DFT results

| Formula | System | Theory | Remark | Result |
|---|---|---|---|---|
| aqueous cleavage of the Si-O bond of Si(OH)2-O in the ring Si(OH)2O(SiH2O) (a cluster model of strained SiO2) by HF with H3O⁺ | 3 further explicit waters, etchant at 1 mol/L, its parts already together, associative path | ωB97M-V/SMD//B3LYP-D4 | this method missed its lab check; the change with temperature is unreliable | maximum Gibbs energy rise from the reactants or any minimum to a later transition state at 80 °C 46.6 kJ mol⁻¹; log10 of the per-bond transition state theory rate in s⁻¹ at 80 °C with 1 M preformed etchant complex 6.0 |
| reaction of the SiGe oxide model cluster Ge(OH)3-OSi(OH)3 with HF and H3O⁺ in water that breaks the Ge–O bond | 3 further explicit waters, etchant at 1 mol/L, its parts already together, associative path | ωB97M-V/SMD//B3LYP-D4 | this method missed its lab check; the change with temperature is unreliable | maximum Gibbs energy rise from the reactants or any minimum to a later transition state at 80 °C 42.9 kJ mol⁻¹; log10 of the per-bond transition state theory rate in s⁻¹ at 80 °C with 1 M preformed etchant complex 6.5 |
| Si–H oxidation in Si(GeH3)2(SiH3)–H (SiGe model cluster) by HO2⁻(aq) | 3 further explicit waters, etchant at 1 mol/L, multistep oxidation | ωB97M-V/SMD//B3LYP-D4 | this method missed its lab check; the change with temperature is unreliable; probably too high, as this functional overestimates saddles with a long O-O bond | maximum Gibbs energy rise from the reactants or any minimum to a later transition state at 80 °C 105.7 kJ mol⁻¹; log10(k_Eyring/s⁻¹) per bond at 80 °C with 1 mol/L etchant -2.8 |
| Si(NHSiH3)(OSiH3)(OH)-NHSiH3 + HF2⁻ reaction in water (Si–N cleavage, silicon oxynitride cluster model) | 3 further explicit waters, etchant at 1 mol/L, associative path | ωB97M-V/SMD//B3LYP-D4 | this method missed its lab check; the change with temperature is unreliable; ωB97M-V's Si-N barriers are far below those from measured etch rates | maximum Gibbs energy rise from the reactants or any minimum to a later transition state at 80 °C 54.1 kJ mol⁻¹; log10(k_Eyring/s⁻¹) per bond at 80 °C with 1 mol/L etchant 4.9 |
| aqueous cleavage of the B-N bond of B(OH)2-NHBH2 (a cluster model of boron nitride) by acid hydrolysis with H3O⁺ | 3 further explicit waters, etchant at 1 mol/L, associative path | ωB97M-V/SMD//B3LYP-D4 | this method missed its lab check; the change with temperature is unreliable; probably too high, as the hydronium must stay beside the bond | maximum Gibbs energy rise from the reactants or any minimum to a later transition state at 80 °C 114.4 kJ mol⁻¹; log10(k_Eyring/s⁻¹) per bond at 80 °C with 1 mol/L etchant -4.0; maximum Gibbs energy rise from the reactants or any minimum to a later transition state at 160 °C 130.0 kJ mol⁻¹; log10(k_Eyring/s⁻¹) per bond at 160 °C with 1 mol/L etchant -2.7 |
| the aqueous oxidation of the Si-H bond of Si(GeH3)(SiH3)(OH)-H (a cluster model of SiGe) by HO2⁻ | 3 further explicit waters, etchant at 1 mol/L, multistep oxidation | ωB97M-V/SMD//B3LYP-D4 | this method missed its lab check; the change with temperature is unreliable | maximum Gibbs energy rise from the reactants or any minimum to a later transition state at 80 °C 64.9 kJ mol⁻¹; log10(k_Eyring/s⁻¹) per bond at 80 °C with 1 mol/L etchant 3.3 |
| aqueous reaction Al(OH)2(H2O)-OSi(OH)3 + NH3 (Al–O cleavage, Al silicate cluster model) | 3 further explicit waters, etchant at 1 mol/L, a path on which the metal first binds the new group | ωB97M-V/SMD//B3LYP-D4 | this method missed its lab check; the change with temperature is unreliable; the metal has fewer neighbors than in many solids, so may react far more easily than its film; the metal may hold too few waters; ωB97M-V's barriers on metals are below measured ones; forms with a further bridge, which can be much lower, were left out | maximum Gibbs energy rise from the reactants or any minimum to a later transition state at 80 °C 59.0 kJ mol⁻¹; log10(k_Eyring/s⁻¹) per bond at 80 °C with 1 mol/L etchant 4.1 |
| the aqueous cleavage of the B-N bond of B(NH2)(OH)-NHB(NH2)2 (a cluster model of boron nitride) by acid hydrolysis with H3O⁺ | 3 further explicit waters, etchant at 1 mol/L, associative path | ωB97M-V/SMD//B3LYP-D4 | this method missed its lab check; the change with temperature is unreliable; probably overstates the barrier, as another protonated group would leave first | maximum Gibbs energy rise from the reactants or any minimum to a later transition state at 80 °C 47.3 kJ mol⁻¹; log10(k_Eyring/s⁻¹) per bond at 80 °C with 1 mol/L etchant 5.9; maximum Gibbs energy rise from the reactants or any minimum to a later transition state at 160 °C 49.7 kJ mol⁻¹; log10(k_Eyring/s⁻¹) per bond at 160 °C with 1 mol/L etchant 7.0 |